Computed values

The (11-20) face of α-LiGaO2 (8.7 Å slab) was studied in DFT (PBE) (remark: doubtful: it includes the strain energy of another functional's geometry), where its γ_surf equals 1.47 J/m^2. Within vdW-DF-C09, the (100) surface of ZrCuSn2 in P4/nmm (6.2 Å film) is found to have an average DOS within approximately ±0.2 eV of the Fermi level of 0.821 states/eV per atom. Within DFT (PBE), the (110) face of SrAg2 in Imma, #74 (8.0 Å slab) is found to have an average DOS within approximately ±0.2 eV of the Fermi level of 0.465 states/eV per atom. Ba2ZrTiO6 in P4mm, #99 was studied in MACE-MPA-0 (machine-learned potential), where its atomic volume equals 14.5 Å³/atom. Within DFT (PBEsol), Cu(Hg) in HgCr2S4 in I4_1/amd, #141 (1/4 substitution) (remark: doubtful) is found to have an average DOS within approximately ±0.4 eV of the Fermi level of 0.207 states/eV per atom and a spin polarization near the Fermi level of 77.64 %. The (010) surface of GeSi4C in Imm2 (7.3 Å film) was studied in DFT (PBEsol), where its workfunction equals 4.81 eV. Au4NI in I-4m2, #119 was studied in DFT (PBEsol), where its atomic volume equals 19.1 Å³/atom. Within DFT (PBEsol), Mg2SnSiO6 in Cc, #9 (remark: doubtful) is found to have a hole conductivity effective mass (directional harmonic mean) of 3.402 m₀.